First-principles data

formula; system; functional; remark; result
amorphous Si:H at 10 at.% H concentration (cell composition H₁₂Si₁₀₈); reaction Si-H + HBr → Si-Br + H2 of one molecule with one Si-H bond, at one 1.49 Å bond picked for a low transition state, with the attacked Si bonded to H at 1.49, Si at 2.37, Si at 2.42 and Si at 2.48 Å, and the leaving H to 1 Si; r²SCAN on r²SCAN+rVV10 geometries; "barely checked against measurements; a learned potential made the glass; other bonds change too; some cells of the glass have a lower form; probably about 0.2 eV too low, to judge by coupled cluster on molecules; the highest of 3 saddles; a higher saddle may lie on the way; the gap nearly closes, so one determinant may be unreliable"; transition-state energy (relative to the free gas and the empty glass) 0.68 eV
non-crystalline WO₃; reaction W-O + H2O → W-OH + H-O of one molecule with one W-O bond, at one 1.69 Å bond picked as typical, with the attacked W bonded to 5 O, and the leaving O to 1 W; r²SCAN+rVV10; "barely checked against measurements; a learned potential made the glass; its cells are open ones, with large voids; probably about 0.2 eV too low, to judge by coupled cluster on molecules; the search is unsure in glasses with a metal; the attacked bond doesn't fully break"; "transition-state energy (relative to the free gas and the empty glass) 0.28 eV; activation barrier (from the molecule's lowest state beside the bond) 1.01 eV"
amorphous Na2Si2O5; reaction Si-O + HF → Si-F + H-O of one molecule with one Si-O bond, at one 1.64 Å bond picked as typical, with the attacked Si bonded to 4 O, and the leaving O to 2 Si at an angle of 130° to the bond; r²SCAN+rVV10; "barely checked against measurements; a learned potential made the glass; other bonds change too; probably about 0.2 eV too low, to judge by coupled cluster on molecules; the search is unsure in glasses with a metal; the highest of 2 saddles"; transition-state energy (relative to the free gas and the empty glass) 0.68 eV
amorphous GeSe; reaction Ge-Ge + NH3 → Ge-NH2 + H-Ge of one molecule with one Ge-Ge bond, at one 2.5 Å bond picked for a low transition state and for a low product, with the attacked Ge bonded to 3 Se and 1 Ge, and the leaving Ge to 4 Ge at angles of 82°, 107° and 112° to the bond; r²SCAN on r²SCAN+rVV10 geometries; "barely checked against measurements; a learned potential made the glass; probably about 0.2 eV too low, to judge by coupled cluster on molecules"; "transition-state energy (relative to the free gas and the empty glass) 1.26 eV; activation barrier (from the molecule's lowest state beside the bond) 1.11 eV"
PSG with a 1:8 P:Si atomic ratio (modeled as Si₃₂P₄O₇₄); reaction P-O + HBr → P-Br + H-O of one molecule with one P-O bond, at one 1.54 Å bond picked as typical, with the attacked P bonded to 4 O, and the leaving O to 1 P and 1 Si at an angle of 157° to the bond; rev-vdW-DF2 on r²SCAN+rVV10 geometries; "barely checked against measurements; the glass is a bond-switching model; probably about 0.2 eV too low, to judge by coupled cluster on molecules"; "transition-state energy (relative to the free gas and the empty glass) 1.95 eV; activation barrier (from the molecule's lowest state beside the bond) 2.34 eV"
BSG oxide with a 4:15 B-to-Si atomic ratio (simulation cell Si₃₀B₈O₇₂); reaction B-O + H2 → B-H + H-O of one molecule with one B-O bond, lowest found in a search over such bonds; r²SCAN+rVV10; "barely checked against measurements; the glass is a bond-switching model; probably about 0.2 eV too low, to judge by coupled cluster on molecules"; transition-state energy (relative to the free gas and the empty glass) 1.79 eV
non-crystalline GeS₂; reaction Ge-S + HBr → Ge-Br + H-S of one molecule with one Ge-S bond, mean over 3 typical bonds; r²SCAN+rVV10; "barely checked against measurements; a learned potential made the glass; probably about 0.2 eV too low, to judge by coupled cluster on molecules"; "transition-state energy (relative to the free gas and the empty glass) 0.83 eV; activation barrier (from the molecule's lowest state beside the bond) 0.92 eV"
Si₂₈B₆P₄O₇₅ glass (a borophosphosilicate with Si, B and P in the atomic proportions 14:3:2); reaction B-O + H2S → B-SH + H-O of one molecule with one B-O bond, mean over 3 typical bonds; rev-vdW-DF2 on r²SCAN+rVV10 geometries; "barely checked against measurements; the glass is a bond-switching model; probably about 0.2 eV too low, to judge by coupled cluster on molecules; at some sites the attacked bond doesn't fully break"; "transition-state energy (relative to the free gas and the empty glass) 1.83 eV; activation barrier (from the molecule's lowest state beside the bond) 1.81 eV"
non-crystalline HfSiO₄; reaction Si-O + H2S → Si-SH + H-O of one molecule with one Si-O bond, at one 1.66 Å bond picked as typical, with the attacked Si bonded to 4 O, and the leaving O to 1 Si and 2 Hf at angles of 100° and 101° to the bond; r²SCAN+rVV10; "barely checked against measurements; a learned potential made the glass; probably about 0.2 eV too low, to judge by coupled cluster on molecules; the search is unsure in glasses with a metal; leaves out any barrier to the bond's final parting; a higher saddle may lie on the way"; "transition-state energy (relative to the free gas and the empty glass) 2.01 eV; activation barrier (from the molecule's lowest state beside the bond) 1.97 eV"
porous organosilicate glass (SiCOH) with a CH3:Si ratio of 2:3 (Si₂₇C₁₈O₄₅H₅₄ model); reaction Si-O + H2S → Si-SH + H-O of one molecule with one Si-O bond, at one 1.63 Å bond picked for a low transition state, with the attacked Si bonded to 3 O and 1 C, and the leaving O to 2 Si at an angle of 144° to the bond; rev-vdW-DF2 on r²SCAN+rVV10 geometries; "barely checked against measurements; the glass is a bond-switching model; probably about 0.2 eV too low, to judge by coupled cluster on molecules"; "transition-state energy (relative to the free gas and the empty glass) 1.37 eV; activation barrier (from the molecule's lowest state beside the bond) 1.59 eV"
a-SiCN:H with 21 at.% H (modeled as Si₄₆N₃₂C₂₆H₂₈); reaction Si-C + HCl → Si-Cl + H-C of one molecule with one Si-C bond, at one 1.94 Å bond picked for a low transition state, with the attacked Si bonded to 2 N and 2 C, and the leaving C to 4 Si at angles of 85°, 91° and 134° to the bond; PBE0-D3(BJ) on r²SCAN+rVV10 geometries; "barely checked against measurements; the glass is a bond-switching model; this glass's gap and easiest reactions may be those of defects; probably about 0.2 eV too low, to judge by coupled cluster on molecules; the highest of 2 saddles; a higher saddle may lie on the way"; "transition-state energy (relative to the free gas and the empty glass) 0.71 eV; activation barrier (from the molecule's lowest state beside the bond) 1.31 eV"
fluorinated bixbyite In2O3(111), with 3.4 F per nm²; ligand transfer F* + GaCl3 → Cl* + GaFCl2, which hands Cl to a top In atom (originally bonded to 3 O and 3 F), 1.78 nm² cell; r²SCAN+rVV10; "this method missed its lab check on barriers; a higher saddle may lie on the way"; "transition-state energy (relative to the separated reactants) -0.91 eV; reverse barrier (from the adsorbed products) 1.48 eV"
non-crystalline As₂Se₃; reaction Se-Se + H2O → Se-OH + H-Se of one molecule with one Se-Se bond, at one 2.36 Å bond picked for a low product, with the attacked Se bonded to 1 Se and 1 As, and the leaving Se to 1 Se and 1 As at an angle of 108° to the bond; r²SCAN on r²SCAN+rVV10 geometries; "barely checked against measurements; a learned potential made the glass; other bonds change too; probably about 0.2 eV too low, to judge by coupled cluster on molecules; the highest of 2 saddles; a higher saddle may lie on the way"; "transition-state energy (relative to the free gas and the empty glass) 2.04 eV; activation barrier (from the molecule's lowest state beside the bond) 2.36 eV"
non-crystalline Y₂Si₂O₇; reaction Si-O + HF → Si-F + H-O of one molecule with one Si-O bond, at one 1.64 Å bond picked as typical, with the attacked Si bonded to 4 O, and the leaving O to 2 Si at an angle of 134° to the bond; r²SCAN+rVV10; "barely checked against measurements; a learned potential made the glass; other bonds change too; probably about 0.2 eV too low, to judge by coupled cluster on molecules; the search is unsure in glasses with a metal; leaves out any barrier to the bond's final parting"; transition-state energy (relative to the free gas and the empty glass) 1.01 eV
Si₃₂C₁₆O₄₈H₃₂ supercell representing OSG (SiCOH) with one CH₂ bridge per three oxygen bridges; reaction Si-O + CH3OH → Si-OCH3 + H-O of one molecule with one Si-O bond, at one 1.64 Å bond picked for a low transition state, with the attacked Si bonded to 3 O and 1 C, and the leaving O to 2 Si at an angle of 131° to the bond; rev-vdW-DF2 on r²SCAN+rVV10 geometries; "barely checked against measurements; the glass is a bond-switching model; probably about 0.2 eV too low, to judge by coupled cluster on molecules; the highest of 2 saddles"; "transition-state energy (relative to the free gas and the empty glass) 0.78 eV; activation barrier (from the molecule's lowest state beside the bond) 1.34 eV"
amorphous SiO₂ structure of typical density obtained via bond-switching moves; reaction Si-O + HBr → Si-Br + H-O of one molecule with one Si-O bond, at one 1.6 Å bond picked as typical, with the attacked Si bonded to 4 O, and the leaving O to 2 Si at an angle of 147° to the bond; PBE0-D3(BJ) on r²SCAN+rVV10 geometries; "barely checked against measurements; the glass is a bond-switching model; probably about 0.2 eV too low, to judge by coupled cluster on molecules; the highest of 3 saddles; the attacked bond doesn't fully break; a higher saddle may lie on the way"; "transition-state energy (relative to the free gas and the empty glass) 1.98 eV; activation barrier (from the molecule's lowest state beside the bond) 1.99 eV"
Si₂₂C₂₂O₃₃H₆₆ model of organosilicate glass (SiCOH) with a methyl-to-silicon ratio of 1; reaction Si-CH3 + HBr → Si-Br + CH4 of one molecule with one Si-CH3 bond, at one 1.84 Å bond picked as typical, with the attacked Si bonded to O at 1.63, O at 1.63, O at 1.63 and C at 1.84 Å, and the leaving C to 3 H and 1 Si at angles of 111°, 111° and 111° to the bond; r²SCAN on r²SCAN+rVV10 geometries; "barely checked against measurements; the glass is a bond-switching model; probably about 0.2 eV too low, to judge by coupled cluster on molecules"; "transition-state energy (relative to the free gas and the empty glass) 1.86 eV; activation barrier (from the molecule's lowest state beside the bond) 1.72 eV"
non-crystalline InGaZnO₄; reaction Ga-O + CH3OH → Ga-OCH3 + H-O of one molecule with one Ga-O bond, at one 1.84 Å bond picked for a low product, with the attacked Ga bonded to 4 O, and the leaving O to 2 Ga and 1 Zn at angles of 111° and 123° to the bond; r²SCAN+rVV10; "barely checked against measurements; a learned potential made the glass; other bonds change too; probably about 0.2 eV too low, to judge by coupled cluster on molecules; the search is unsure in glasses with a metal"; transition-state energy (relative to the free gas and the empty glass) 1.11 eV
non-crystalline TiO₂; reaction Ti-O + H2S → Ti-SH + H-O of one molecule with one Ti-O bond, at one 1.88 Å bond picked for a low transition state, with the attacked Ti bonded to 6 O, and the leaving O to 3 Ti at angles of 94° and 131° to the bond; PBE0-D3(BJ) on r²SCAN+rVV10 geometries; "barely checked against measurements; a learned potential made the glass; other bonds change too; probably about 0.2 eV too low, to judge by coupled cluster on molecules; the search is unsure in glasses with a metal; the attacked bond doesn't fully break; includes a lasting rearrangement of the glass; a higher saddle may lie on the way"; transition-state energy (relative to the free gas and the empty glass) 0.63 eV
non-crystalline TiSi₂O₆; reaction Ti-O + NH3 → Ti-NH2 + H-O of one molecule with one Ti-O bond, mean over 3 typical bonds; r²SCAN on r²SCAN+rVV10 geometries; "barely checked against measurements; a learned potential made the glass; probably about 0.2 eV too low, to judge by coupled cluster on molecules; the search is unsure in glasses with a metal; at some sites the attacked bond doesn't fully break; at some sites a higher saddle may lie on the way"; transition-state energy (relative to the free gas and the empty glass) 1.26 eV
non-crystalline GeSe₂; reaction Ge-Se + NH3 → Ge-NH2 + H-Se of one molecule with one Ge-Se bond, at one 2.37 Å bond picked for a low transition state, with the attacked Ge bonded to 4 Se, and the leaving Se to 2 Ge at an angle of 101° to the bond; rev-vdW-DF2 on r²SCAN+rVV10 geometries; "barely checked against measurements; a learned potential made the glass; probably about 0.2 eV too low, to judge by coupled cluster on molecules; a higher saddle may lie on the way"; "transition-state energy (relative to the free gas and the empty glass) 0.45 eV; activation barrier (from the molecule's lowest state beside the bond) 0.82 eV"
non-crystalline La₂Si₂O₇; reaction La-O + H2 → La-H + H-O of one molecule with one La-O bond, at one 2.64 Å bond picked as typical, with the attacked La bonded to 8 O, and the leaving O to 1 Si and 3 La at angles of 94°, 98° and 113° to the bond; r²SCAN on r²SCAN+rVV10 geometries; "barely checked against measurements; a learned potential made the glass; other bonds change too; probably about 0.2 eV too low, to judge by coupled cluster on molecules; the search is unsure in glasses with a metal; the attacked bond doesn't fully break"; "transition-state energy (relative to the free gas and the empty glass) 2.19 eV; activation barrier (from the molecule's lowest state beside the bond) 2.03 eV"
non-crystalline Si₄O₅N₂; reaction Si-N + HBr → Si-Br + H-N of one molecule with one Si-N bond, at one 1.75 Å bond picked for a low product, with the attacked Si bonded to 2 O and 2 N, and the leaving N to 3 Si at angles of 88° and 137° to the bond; rev-vdW-DF2 on r²SCAN+rVV10 geometries; "barely checked against measurements; a learned potential made the glass; probably about 0.2 eV too low, to judge by coupled cluster on molecules"; "transition-state energy (relative to the free gas and the empty glass) 0.57 eV; activation barrier (from the molecule's lowest state beside the bond) 0.77 eV"
non-crystalline Ta₃N₅; reaction Ta-N + H2S → Ta-SH + H-N of one molecule with one Ta-N bond, at one 2.09 Å bond picked as typical, with the attacked Ta bonded to 5 N, and the leaving N to 4 Ta at angles of 97°, 99° and 148° to the bond; PBE0-D3(BJ) on r²SCAN+rVV10 geometries; "barely checked against measurements; a learned potential made the glass; other bonds change too; probably about 0.2 eV too low, to judge by coupled cluster on molecules; the search is unsure in glasses with a metal; the attacked bond doesn't fully break"; "transition-state energy (relative to the free gas and the empty glass) 1.51 eV; activation barrier (from the molecule's lowest state beside the bond) 0.35 eV"